Calculated properties

CsNbCl6 [R-3m]; HSE06; volume 34.3 Å³ per atom
NiMnTaTi [F4̄3m, cubic], -0.5% biaxial strain parallel to (001); PBEsol (remark: without LO-TO splitting); highest zone-center phonon frequency 262 cm⁻¹
Sn₃PtBa [I4mm, tetragonal]; PBEsol; density of states within about 0.4 eV of the Fermi level 0.339 states/eV per atom
LiCsTeO₄ [F4̄3m, cubic]; r2SCAN; mean electron effective mass 0.71 electron masses
ordered Ba₀.₅Sr₀.₅SeO₃ [R3̄, rhombohedral], +0.5% axial strain in the [11̄00] direction; r2SCAN (remark: without LO-TO splitting); highest zone-center phonon frequency 793 cm⁻¹
ordered K₀.₅Rb₀.₅ClF [Cmcm, orthorhombic]; HSE06; volume 24.4 Å³ per atom
GaSr₂PO₆ [Fm3̄m, cubic]; PET-OMAD-S (machine-learned potential); lowest optical phonon at the zone centre (negative if imaginary) 115.8 cm⁻¹; mean lattice thermal conductivity at 300 K 7.837 W/(m K); mean lattice thermal conductivity at 300 K with a single isotope of each element 7.875 W/(m K)
ordered BeCdSe₁.₅S₀.₅ [Cm, monoclinic]; r²SCAN+D3(BJ); volume 21.1 Å³ per atom
In5P3AsSb [Cm]; PBE0-1/3; calculated smallest direct gap 1.608 eV
Pt4Ni6LiAu [I4/mmm]; r2SCAN (remark: doubtful); lowest optical phonon at the zone centre (negative if imaginary) 67.15 cm⁻¹
PtAg5 [Cmmm]; vdW-DF-cx; density of states within about 0.2 eV of the Fermi level 0.265 states/eV per atom
CdLiRbS₂ [I4̄m2, tetragonal]; rSCAN; volume 24.3 Å³ per atom
SrCaNF [R3m, rhombohedral]; PBEsol+D3(BJ); calculated band gap 1.56 eV
B11 AuTi [P4/nmm, tetragonal]; PBEsol; density of states within about 0.2 eV of the Fermi level 0.512 states/eV per atom; mean Fermi velocity 4.015 10⁵ m/s; Drude plasma energy (mean over directions) 4.010 eV; Drude plasma energy (in the basal plane) 4.417 eV; Drude plasma energy (along c) 3.036 eV; resistivity times mean free path, ρλ (mean over directions) 13.82 10⁻¹⁶ Ω m²
ordered Ba₀.₂Sr₀.₄Ca₀.₄O [C2/m, monoclinic]; rigid-ion Morse (force field); volume 16.2 Å³ per atom
Sn₃Ca₂O₈ [C2/m, monoclinic], -1% axial strain in the [010] direction; PBEsol (remark: without LO-TO splitting); highest zone-center phonon frequency 612 cm⁻¹
Hf₆CNO [P312, trigonal], -4.5% axial strain in the [11̄00] direction; HSE06; density of states within about 0.2 eV of the Fermi level 0.485 states/eV per atom; energy relative to the unstrained cell 29.16 meV/atom; uniaxial stress, positive in tension -13.25 GPa
MoRu2Ni [P-6m2], at 4.5 GPa; vdW-DF-cx; volume 13.2 Å³ per atom
TcBaN₃ [Cmcm, orthorhombic]; r²SCAN+rVV10; volume 16.0 Å³ per atom
Pb₂TlKCl₆ [R3, rhombohedral], +1% biaxial strain parallel to (101̄0); PBEsol; lowest optical phonon at the zone centre (negative if imaginary) 38.85 cm⁻¹; mean electronic relative permittivity 3.883; long-wavelength refractive index (mean over directions) 1.971
PbHf₄GeAs₆ [I4̄2m, tetragonal]; PBEsol (remark: without LO-TO splitting); highest zone-center phonon frequency 256 cm⁻¹
ordered InP₀.₇₅As₀.₂₅ [P3m1, trigonal], +0.8% axial strain in the [0001] direction; PBEsol; lowest optical phonon at the zone centre (negative if imaginary) 38.11 cm⁻¹
ordered Mg₀.₄Zn₀.₆O [Cm, monoclinic]; r2SCAN; mean electron effective mass 0.28 electron masses
indium sulfide bromide [C2/m, monoclinic]; rVV10; formation energy -0.83 eV per atom
Ni₂ZrCd [P4/mmm, tetragonal]; LDA; formation energy -0.25 eV per atom
LaCo3Pd2 [Cmmm], -2% uniaxial strain along [010]; HISS; calculated band gap 0.00 eV
LaCaNO [R3m, rhombohedral]; r2SCAN (remark: doubtful); hole mass (harmonic mean over directions) 7.045 m_e
NbVAs₂P₂ [Cm, monoclinic]; PET-OMAD-S (machine-learned potential); bulk modulus 136 GPa
Na2TeO4 [I4/mmm]; r2SCAN; formation energy -1.53 eV per atom [experiment: Na2TeO4 (phase not stated): formation enthalpy = -1270.7 kJ/mol (298 K)]
MgAgF4 [P21/c]; r2SCAN (remark: without LO-TO splitting); highest zone-center phonon frequency 493 cm⁻¹
Ta₆CSb [R3̄, rhombohedral]; HSE06; density of states within about 0.2 eV of the Fermi level 0.542 states/eV per atom
yttrium disilicide [P6/mmm, hexagonal]; PBEsol; lowest optical phonon at the zone centre (negative if imaginary) 139.3 cm⁻¹